compound  space group  functional  volume [Å³/atom]
TiW2  #139  r2SCAN+SOC  16
ErRu2Sn  #139  HSE12s  17